DFT results

PBE gives γ-CuCl(110) (7.7 Å thick) an ionization potential of 5.28 eV.
PET-OMAD-S (machine-learned potential) gives HfVSi(100) in P4/nmm (3.6 Å thick) a surface energy of 2.54 J m⁻².
PBEsol predicts that a Cu-for-Mg substitution in MgZn2O3 in I-4m2 (1-in-5 replacement) has a total spin moment ms of the cell of 1 μ_B and a largest atomic spin magnetic moment of 0.558 μ_B.
WC+SOC predicts that GaAs(110) (12.2 Å thick) has an ionization potential of 4.91 eV. Experimentally, it has an ionisation energy of 5.47 eV ((110) face, 300 K, photoelectric threshold).
AM05 predicts that NaBiO3 in R-3c has a highest Γ-point phonon frequency of the simulation cell of 575.5 cm^-1.
r²SCAN+SOC gives TiWAl4(010) in Amm2 (9.6 Å thick) a work function φ of 4.35 eV.
PBEsol gives AsP(11-20) in R3m (9.1 Å thick) an ionization potential of 4.98 eV.
r²SCAN predicts that Ti3Ta3Al2C4 in P-3m1 has an average DOS within approximately ±0.4 eV of the Fermi level of 0.297 states/eV per atom.
PBEsol predicts that a Si-for-Sb substitution in a sheet of BiSbTe3 (+0.8% in-plane biaxial strain, 14.3% Si doping) has a largest atomic spin magnetic moment of 0.126 μ_B.
AM05 gives As substituting for C (site 3 of 5) in MoSi4C5 in P3m1 (1 in 20) an average DOS within approximately ±0.4 eV of the Fermi level of 0.184 states/eV per atom.
PBEsol gives B20 RhGe(001) (12.1 Å thick) an average DOS within approximately ±0.2 eV of the Fermi level of 0.504 states/eV per atom.
SevenNet-l3i5+D3(BJ) (machine-learned potential) gives a neutral O interstitial in rutile TiO2 (O-rich case, periodic cell with 24 atoms) an energy of formation of 1.69 eV.
PBE predicts that a neutral Ba interstitial in Ba2GeSi in Amm2 (28-atom cell, chemical potentials of the pure elements) (remark: doubtful: it includes the strain energy of another functional's geometry) has an energy of formation of 3.16 eV.
r²SCAN gives TiNiSi2(100) in Pmn21 (9.5 Å thick) a work function φ of 4.36 eV.
vdW-DF-cx predicts that LaNiC2(010) in Amm2 (4.6 Å thick) (remark: doubtful: it includes the strain energy of another functional's geometry) has a surface energy of 2.11 J m⁻².
PET-OMAD-S (machine-learned potential) predicts that B2NP in P3m1 has a volume per atom of 8.7 A^3/atom.
r²SCAN predicts that SnSSe(110) in Imma (8.0 Å thick) has an ionization potential of 6.05 eV.
HSE06 predicts that a two-dimensional (2D) nanosheet of WMoTe4 in Cm (2-layer slab) has a theoretical electronic band gap of 1.42 eV.
PBE predicts that Li2ClI(11-20) in R-3m (4.0 Å thick) has an ionization potential of 6.46 eV.
SevenNet-0 (machine-learned potential) gives a neutral vacant F site in Cu2NF in P-4m2 (32-atom cell, chemical potentials of the pure elements) an energy of formation of 3.15 eV.
PBEsol gives the (110) surface of ThCl4 in I41/amd (11.9 Å film) an electron affinity of 4.45 eV.
optB88-vdW predicts that CoPtNi in Imm2 has a magnetic moment of 0.91 μB per atom.
PBEsol gives alpha-Cr(110) (8.0 Å thick) (remark: doubtful) a work function φ of 4.98 eV. In experiments on Cr (Im-3m), the work function is 4.5 eV (approximate).
LDA gives a two-dimensional (2D) nanosheet of HfS3 in P21/m (2-layer slab) an ionization potential of 6.04 eV.